Within r2SCAN+U, Fe2Sc2O7 in Fd-3m is found to have a spectral reflectance R(λ) at 450 nm of 26 %, a spectral reflectance R(λ) at 550 nm of 17 %, a spectral reflectance R(λ) at 633 nm of 18 % and a spectral reflectance R(λ) at 650 nm of 18 %.

Ir8Pd in I4/mmm was studied in DFT (r2SCAN), where its spectral reflectance R(λ) at 450 nm equals 75 %, its spectral reflectance R(λ) at 550 nm equals 75 %, its spectral reflectance R(λ) at 633 nm equals 77 % and its spectral reflectance R(λ) at 650 nm equals 77 %.